* VCu2Al intermetallic (space group Fm-3m): r2SCAN+SOC DOS within ~0.2 eV of E_F 0.795 states/eV per atom, highest spin moment of any atom 1.676 μB, maximum on-site orbital magnetic moment (absolute value) 0.030 μB